DFT results

| Crystal | Symmetry | Functional | Total magnetic moment per atom [μ_B/atom] |
|---|---|---|---|
| BaSc2Se4 | No. 59 | r²SCAN | 0.00 |
| BaPbTeSe | No. 99 | r2SCAN+rVV10 | 0.00 |